Computed values

Cu<sub>2</sub>Te (C2/m); r²SCAN+rVV10; center-to-center distance between adjacent layers in the bulk 7.42 angstrom; minimum interatomic separation between neighbouring layers 3.89 angstrom
Ba<sub>2</sub>CaRh (Immm); r²SCAN+rVV10; center-to-center distance between adjacent layers in the bulk 6.51 angstrom; minimum interatomic separation between neighbouring layers 4.42 angstrom
AuZrF<sub>6</sub> (P-1); r²SCAN+rVV10; center-to-center distance between adjacent layers in the bulk 3.96 angstrom; minimum interatomic separation between neighbouring layers 2.66 angstrom
C<sub>9</sub>H<sub>4</sub>MnN<sub>2</sub>O<sub>4</sub> (P2<sub>1</sub>/c); r²SCAN+rVV10; center-to-center distance between adjacent layers in the bulk 7.57 angstrom; minimum interatomic separation between neighbouring layers 1.73 angstrom
Sr3Rh (Cmcm); r²SCAN+rVV10; center-to-center distance between adjacent layers in the bulk 6.88 angstrom; minimum interatomic separation between neighbouring layers 4.32 angstrom
MgV<sub>2</sub>O<sub>2</sub>F<sub>8</sub> (C2/m); r²SCAN+rVV10; center-to-center distance between adjacent layers in the bulk 6.64 angstrom; minimum interatomic separation between neighbouring layers 2.95 angstrom
CuSO<sub>3</sub> (C2/m); r²SCAN+rVV10; center-to-center distance between adjacent layers in the bulk 5.98 angstrom; minimum interatomic separation between neighbouring layers 3.20 angstrom
Sr(HSeO<sub>3</sub>)<sub>2</sub> (P-1); r²SCAN+rVV10; center-to-center distance between adjacent layers in the bulk 7.23 angstrom; minimum interatomic separation between neighbouring layers 1.78 angstrom
Pd2ZrSe3 (P21/m); r²SCAN+rVV10; center-to-center distance between adjacent layers in the bulk 5.92 angstrom; minimum interatomic separation between neighbouring layers 3.50 angstrom
Ni<sub>3</sub>RhTe<sub>8</sub> (C2/m); r²SCAN+rVV10; center-to-center distance between adjacent layers in the bulk 5.30 angstrom; minimum interatomic separation between neighbouring layers 3.46 angstrom
C<sub>2</sub>H<sub>6</sub>CsF<sub>2</sub>Ga (C2/c); r²SCAN+rVV10; center-to-center distance between adjacent layers in the bulk 8.83 angstrom; minimum interatomic separation between neighbouring layers 2.45 angstrom
C<sub>7</sub>H<sub>7</sub>CeN<sub>2</sub>O<sub>8</sub> (P-1); r²SCAN+rVV10; center-to-center distance between adjacent layers in the bulk 6.18 angstrom; minimum interatomic separation between neighbouring layers 1.70 angstrom
Ba<sub>8</sub>Rh<sub>2</sub>Pt (C2/m); r²SCAN+rVV10; center-to-center distance between adjacent layers in the bulk 7.65 angstrom; minimum interatomic separation between neighbouring layers 4.59 angstrom
U(C2O4)2·2H2O (C2/c); r²SCAN+rVV10; center-to-center distance between adjacent layers in the bulk 4.99 angstrom; minimum interatomic separation between neighbouring layers 1.83 angstrom
Ta6TeSe2 (C2/m); r²SCAN+rVV10; center-to-center distance between adjacent layers in the bulk 10.48 angstrom; minimum interatomic separation between neighbouring layers 3.69 angstrom
Nb<sub>5</sub>V<sub>3</sub>S<sub>20</sub> (Cm); r²SCAN+rVV10; center-to-center distance between adjacent layers in the bulk 7.99 angstrom; minimum interatomic separation between neighbouring layers 3.22 angstrom
GaGeCl (Cmcm); r²SCAN+rVV10; center-to-center distance between adjacent layers in the bulk 8.92 angstrom; minimum interatomic separation between neighbouring layers 3.58 angstrom
HfSbTe<sub>4</sub> (C2/m); r²SCAN+rVV10; center-to-center distance between adjacent layers in the bulk 6.55 angstrom; minimum interatomic separation between neighbouring layers 3.72 angstrom
GeAsP (P1); r²SCAN+rVV10; center-to-center distance between adjacent layers in the bulk 5.26 angstrom; minimum interatomic separation between neighbouring layers 3.36 angstrom
As2SO6 (P21212); r²SCAN+rVV10; center-to-center distance between adjacent layers in the bulk 4.71 angstrom; minimum interatomic separation between neighbouring layers 2.91 angstrom
Ba<sub>4</sub>PN (P2/m); r²SCAN+rVV10; center-to-center distance between adjacent layers in the bulk 7.80 angstrom; minimum interatomic separation between neighbouring layers 5.14 angstrom
MnIBr<sub>4</sub> (C2/c); r²SCAN+U+rVV10; center-to-center distance between adjacent layers in the bulk 8.01 angstrom; minimum interatomic separation between neighbouring layers 3.68 angstrom
Ta<sub>2</sub>RhS<sub>6</sub> (C2/m); r²SCAN+rVV10; center-to-center distance between adjacent layers in the bulk 5.93 angstrom; minimum interatomic separation between neighbouring layers 3.38 angstrom
Nb3SIBr3Cl3 (P3m1); r²SCAN+rVV10; center-to-center distance between adjacent layers in the bulk 6.28 angstrom; minimum interatomic separation between neighbouring layers 3.59 angstrom
ordered NiSeBr<sub>0.5</sub>Cl<sub>0.5</sub> (Pmm2); r²SCAN+rVV10; center-to-center distance between adjacent layers in the bulk 7.06 angstrom; minimum interatomic separation between neighbouring layers 3.64 angstrom
NaCHN<sub>4</sub>·H<sub>2</sub>O (Pmma); r²SCAN+rVV10; center-to-center distance between adjacent layers in the bulk 5.55 angstrom; minimum interatomic separation between neighbouring layers 1.86 angstrom
MnPdO<sub>6</sub> (P1); r²SCAN+rVV10; center-to-center distance between adjacent layers in the bulk 4.29 angstrom; minimum interatomic separation between neighbouring layers 2.73 angstrom
MoO(P2O7) (C2/m); r²SCAN+rVV10; center-to-center distance between adjacent layers in the bulk 7.41 angstrom; minimum interatomic separation between neighbouring layers 2.88 angstrom